BaGa2Sb2 in Pnma; r2SCAN+rVV10; formation energy from the elements: -0.66 eV atom⁻¹
GaBe₂Ru₂ in #127; DFT (r2SCAN); rigidity modulus: 130 GPa; modulus of elasticity in tension: 326 GPa
Ca2NiWO6 in P21/c, (001) surface, on: cation; r2SCAN+U; E_ads (CO, metal/metalloid ion site): -0.42 eV
potassium metaarsenate in #19; DD-r2SCANH with spin-orbit coupling; offset of the lowest direct gap above the band gap computed with DD-r²SCANH: 0.06 eV